{"formula": "bare Ir(111) slab", "case": "Si atom (in C4H12N2Si; bonded to 2 N, and to 2 Ir of the surface) of reacted SiH2(NMe2)2 (split into C4H12N2Si (on Ir) and 2 × H (on Ir)), surface coverage 0.98 nm⁻²", "xc": "r2SCAN ΔSCF on r2SCAN+rVV10 geometries", "remark": "not checked against measurements; other products may be lower", "core-level Si 2p3/2 binding-energy shift (relative to Si bonded to 2 H and 2 N in gaseous SiH2(NMe2)2, after adding the adsorbate-free surface's work function) [eV]": -0.84, "initial-state part of the Si 2p3/2 shift (relative to Si bonded to 2 H and 2 N in gaseous SiH2(NMe2)2, after adding the adsorbate-free surface's work function) [eV]": 2.21, "final-state (screening) part of the Si 2p3/2 shift (relative to Si bonded to 2 H and 2 N in gaseous SiH2(NMe2)2, after adding the adsorbate-free surface's work function) [eV]": -3.05}
{"formula": "an extra Mo atom in hydrogenated amorphous silicon carbonitride (SiCN:H) with 21% H", "case": "mean over cells' lowest sites", "xc": "DD-PBE0 on r2SCAN geometries", "remark": "not checked against measurements; the glass is a bond-switching model; the guest binds to a flaw of the glass in some cells", "trap level E_t − E_v (+3/+1) [eV]": 0.88, "trap level E_t − E_v (+1/0) [eV]": 1.22}
{"formula": "clean monoclinic ZrO2(-111) slab", "case": "C atom (bonded to 3 H and Ga; one of 2 alike) of intact adsorbed GaMe3, surface coverage 0.75 nm⁻²", "xc": "r2SCAN ΔSCF on r2SCAN+rVV10 geometries", "remark": "not checked against measurements", "C 1s binding energy shift with respect to C bound to 3 H and one Ga in gaseous trimethylgallium [eV]": -1.04, "carbon 1s initial-state core-level shift relative to C bonded to 3 H and Ga in gaseous GaMe3 [eV]": 0.26, "screening contribution to the C 1s CLS relative to gas-phase trimethylgallium (C bonded to 3 H and Ga) [eV]": -1.30}
{"formula": "layered hexagonal (held flat) AlN with Ca on 8.33% of the cation sites and Ti on 8.33% of the cation sites", "case": "clamped to the wurtzite phase's (0001) plane at -3% biaxial strain, one quasi-random Al40Ca4Ti4N48 cell", "xc": "HSE06 on r2SCAN+rVV10 geometries", "remark": "this method missed its lab check", "calculated VBM–CBM gap (counting any defect levels) [eV]": 2.51}